the RPA on a reaction (on r2SCAN's orbitals, with some energies from r2SCAN) run on H4PdSc3 (P4/mmm), reaction: release_H2 (remark: with the correction of another form of a product) finished: RPA H2 release energy = 1.90 eV per molecule
r2SCAN+rVV10 run on In2Sb2Te3 (10-17) surface (R-3m) finished: E_vac − EF = 4.89 eV